Q: What does PBEsol give for FeRuSi (Cmcm, No. 63)?
A: The net magnetic moment μ is 0.67 μB per atom.

Task: estimate the HSE06 result for InCu₃Se₄ (I4̄2m, No. 121) (remark: doubtful: it includes the strain energy of another functional's geometry).
Answer: formation energy from the elements -0.33 eV per atom

Q: What does r2SCAN give for FePdAl2 (P4/mmm)?
A: The calculated E_g is 0.00 eV.

Q: What does vdW-DF3-opt1 give for AuMoV₂ (110) (P4/mmm, No. 123) (8.8 Å film)?
A: The work function φ is 4.87 eV.

Task: estimate the PBEsol result for a neutral Te vacancy (next to 3 Cd and 1 Pb) in PbCd2Te3 (Pmn21) (24-atom cell, from the pure elements).
Answer: energy of formation 2.42 eV

Q: What does MACE-MPA-0 (machine-learned potential) give for Au₄SiGeO₆ (P1, No. 1) (remark: doubtful: it relaxed to a cell whose proportions differ from the given one's by over 8%)?
A: The formation energy from the elements is -0.99 eV per atom.

Task: estimate the HSE06 result for a neutral Hf-on-Sb antisite (HfSb) in TiHfSb (P4/nmm, No. 129) (24-atom cell, from the pure elements) (remark: doubtful: it includes the strain energy of another functional's geometry).
Answer: energy of formation 4.25 eV

Task: estimate the r2SCAN result for AuCuRb₁₀O₄Te₂ (I4/mmm, No. 139).
Answer: volume per atom 33.5 Å³ per atom